{"compound": "orthorhombic AsP₂Sc₄Te", "space_group": "Cmmm, #65", "method": "GGA-PBEsol", "remark": "without LO-TO splitting", "highest optical phonon frequency at Γ [cm-1]": 301}
{"compound": "In5N4As", "space_group": "Imm2", "method": "r²SCAN", "remark": "without LO-TO splitting", "highest optical phonon frequency at Γ [cm-1]": 552}
{"compound": "orthorhombic Ni-Fe compound NiFe₃", "space_group": "Pmmm, #47", "method": "MACE-MPA-0 (machine-learned potential)", "remark": "doubtful: it relaxed to a cell whose proportions differ from the given one's by over 8%; without LO-TO splitting", "highest optical phonon frequency at Γ [cm-1]": 205}
{"compound": "cubic W-Ru-Zn compound WRu₂Zn", "space_group": "Fm3̄m, #225", "system": "at p = 10 GPa", "method": "vdW-DF3-opt1", "remark": "without LO-TO splitting", "highest optical phonon frequency at Γ [cm-1]": 259}
{"compound": "tetragonal BInSb₂", "space_group": "P4̄m2, #115", "system": "-1% uniaxial strain parallel to [100]", "method": "PET-OMat-S (machine-learned potential)", "remark": "without LO-TO splitting", "highest optical phonon frequency at Γ [cm-1]": 489}
{"compound": "hexagonal KAlO₂ (potassium metaaluminate)", "space_group": "P6₃/mmc, #194", "method": "LDA", "remark": "without LO-TO splitting", "highest optical phonon frequency at Γ [cm-1]": 786}
{"compound": "rhombohedral Sc₃As₂ (scandium arsenide)", "space_group": "R3̄m, #166", "method": "GGA-PBEsol", "remark": "without LO-TO splitting", "highest optical phonon frequency at Γ [cm-1]": 344}
{"compound": "cubic Nb-Zn compound Nb₃Zn", "space_group": "Pm3̄m, #221", "system": "with the lattice vectors of Zr₃Zn", "method": "r²SCAN", "remark": "without LO-TO splitting", "highest optical phonon frequency at Γ [cm-1]": 157}
{"compound": "tetragonal Rh-Zn compound Rh₅Zn", "space_group": "P4/mmm, #123", "system": "(001) in-plane biaxial strain of +2.4%, no out-of-plane cell relaxation", "method": "GGA-PBEsol", "remark": "without LO-TO splitting", "highest optical phonon frequency at Γ [cm-1]": 219}
{"compound": "Ca2Rh3Zn", "space_group": "R-3m", "method": "PET-OMat-S (machine-learned potential)", "remark": "without LO-TO splitting", "highest optical phonon frequency at Γ [cm-1]": 248}
{"compound": "rhombohedral IMg₂P", "space_group": "R3m, #160", "method": "GGA-PBEsol", "remark": "without LO-TO splitting", "highest optical phonon frequency at Γ [cm-1]": 304}
{"compound": "Ir8PdPt", "space_group": "P4/m", "method": "MACE-MPA-0 (machine-learned potential)", "remark": "without LO-TO splitting", "highest optical phonon frequency at Γ [cm-1]": 189}
{"compound": "cubic W-Cr-Fe compound W₂CrFe", "space_group": "Fm3̄m, #225", "method": "HSE", "remark": "without LO-TO splitting", "highest optical phonon frequency at Γ [cm-1]": 285}
{"compound": "NbW2C2", "space_group": "R-3m", "method": "r²SCAN", "remark": "without LO-TO splitting", "highest optical phonon frequency at Γ [cm-1]": 654}
{"compound": "NbCu2", "space_group": "I4/mmm", "system": "on the lattice of NbPt2", "method": "GGA-PBEsol", "remark": "without LO-TO splitting", "highest optical phonon frequency at Γ [cm-1]": 187}
{"compound": "rhombohedral Al₂As₅B₂Sb", "space_group": "R3m, #160", "method": "MACE-MPA-0 (machine-learned potential)", "remark": "without LO-TO splitting", "highest optical phonon frequency at Γ [cm-1]": 432}
{"compound": "tetragonal NbCoPdSi₂ (niobium cobalt palladium silicide)", "space_group": "I4̄m2, #119", "method": "GGA-PBEsol", "remark": "without LO-TO splitting", "highest optical phonon frequency at Γ [cm-1]": 558}
{"compound": "tetragonal AsPd₂SiSr", "space_group": "I4mm, #107", "system": "with the lattice vectors of SrPd₂SiP", "method": "HSE12", "remark": "without LO-TO splitting", "highest optical phonon frequency at Γ [cm-1]": 363}
{"compound": "MoPt2-type Ni₂V", "system": "+2% uniaxial strain parallel to [001]", "method": "r²SCAN", "remark": "without LO-TO splitting", "highest optical phonon frequency at Γ [cm-1]": 277}
{"compound": "HfSc3Co2", "space_group": "Fmm2", "method": "SevenNet-0 (machine-learned potential)", "remark": "without LO-TO splitting", "highest optical phonon frequency at Γ [cm-1]": 170}
{"compound": "monoclinic S₇Si₂Y₂", "space_group": "C2/m, #12", "method": "BEEF-vdW", "remark": "without LO-TO splitting", "highest optical phonon frequency at Γ [cm-1]": 513}
{"compound": "hexagonal La-Ni-Cu compound LaNi₃Cu₂", "space_group": "P6/mmm, #191", "system": "ε_biax = +1.2% in the (0001) plane", "method": "HSE", "remark": "without LO-TO splitting", "highest optical phonon frequency at Γ [cm-1]": 282}
{"compound": "trigonal Pb₂Se₂SnTe", "space_group": "P3m1, #156", "method": "BEEF-vdW", "remark": "without LO-TO splitting", "highest optical phonon frequency at Γ [cm-1]": 140}
{"compound": "tetragonal Fe-Ga-Al compound Fe₃GaAl₂", "space_group": "P4/mmm, #123", "method": "r²SCAN", "remark": "doubtful: it relaxed to a cell whose proportions differ from the given one's by over 8%; without LO-TO splitting", "highest optical phonon frequency at Γ [cm-1]": 370}